Calculated properties

Compound, Space group, System, Functional, Remark, Result
Al1 La2 Lu1 O6, "C2/m, #12", -3.6% uniaxial strain parallel to [010], PET-OMat-S (machine-learned potential), -, "energy relative to the unstrained cell 11.41 meV/atom; uniaxial stress, positive in tension -7.944 GPa"
MgSnZn2O4, P-42m, -, PBE0@PBE, -, computed smallest direct gap 2.331 eV
Ge3 Si7 W5, "Fmm2, #42", +2% uniaxial strain parallel to [100], DFT (PBE), -, "density of states within about 0.4 eV of the Fermi level 0.174 states/eV per atom; energy relative to the unstrained cell 6.902 meV/atom; uniaxial stress, positive in tension 7.752 GPa"
Cd1 Co1 O2, "P4/mmm, #123", -, PET-OMat-S (machine-learned potential), not the ground state, lowest optical phonon at the zone centre (negative if imaginary) -103.2 cm⁻¹
Br3 Cl3 Cs2 Hf1, "R3m, #160", at 3 GPa, DFT (PBEsol), -, volume 28.3 Å³ per atom
Br2 H1 Na1 Zn1, "Pmmm, #47", at 15 GPa, DFT (PBEsol), -, longest distance from Na to its first shell of neighbours 2.847 Å; change in volume -20.60 %
Ga1 In3 Te4, "P3m1, #156", -, r2SCAN+D3(BJ), -, lattice constant a 4.252 Å; lattice constant c 17.60 Å; density 5.570 g/cm³; mean distance to the nearest neighbour 2.749 Å; shortest distance from Ga to its first shell of neighbours 2.610 Å; longest distance from Ga to its first shell of neighbours 2.726 Å
Cd6S3Se2Te, P31m, -, PET-OMAD-S (machine-learned potential), -, lowest optical phonon at the zone centre (negative if imaginary) 34.41 cm⁻¹